[DFT-r2SCAN] Hf5MnSb3 (hafnium manganese antimonide) (P6_3/mcm): largest atomic moment = 2.65 μB, magnetisation = 0.11 T, size of the spin polarisation at Fermi level = 14 %, lead of parallel spins over the best other order = 32 meV per magnetic atom
[r²SCAN+U] Ni3HfO5 (P21/c): largest atomic moment = 1.66 μB, magnetisation = 0.00 T, lead of parallel spins over the best other order = -92 meV per magnetic atom
[DFT-r2SCAN] La2Mg3Ge3 (P-6m2), no spin: volume = 25.7 Å³ per atom
[r²SCAN+rVV10] Sn2SiO6 (P2_1/c): magnetic moment = 0.00 μB per atom
[DFT-r2SCAN] V4MnNiIrSn (Pmmm): formation energy = -0.26 eV per atom
[DFT-r2SCAN] Ag2ScRuO5 (silver scandium ruthenium oxide) (Pnma): largest atomic moment = 1.37 μB, magnetisation = 0.00 T, lead of parallel spins over the best other order = -28 meV per magnetic atom
[r²SCAN+rVV10] Sc2MgGeP4 (Pm): volume = 20.2 Å³ per atom
[r²SCAN+rVV10] K3P11 (potassium phosphide) (Pbcn): density = 2.05 g/cm³, energy above competing phases = -4 meV/atom, cohesive energy = 3.36 eV/atom